Simulation summary

(1̄11) crystal plane of beta-phase ZrF₄, as a surface, reaction Zr* + F* + H2(g) → ZrH* + HF(g) at a top Zr atom (originally bonded to 6 F), 1.80 nm² cell by HSE06-D3(BJ)//r²SCAN+rVV10 (remark: not checked against measurements) => reaction energy of the ligand's uptake 2.12 eV
aqueous wet-etch step cleaving the Ti-N bond of TiF₃-NH₂ with HO₂⁻ as an intact O-O-bonded species, TiF₃-NH₂ representing the oxidised surface of Ti nitride, 3 further explicit waters, etchant at 1 mol/L, a path on which the metal first binds the new group by LC-ωPBE-D3(BJ)/SMD//B3LYP-D4 (remark: this method missed its lab check; the change with temperature is unreliable; the metal has fewer neighbors than in many solids, so may react far more easily than its film; the metal may hold too few waters; ωB97M-V's barriers on metals are below measured ones) => common logarithm of the transition-state theory (TST) rate per bond per second in 1 molar etchant at 80 °C 6.9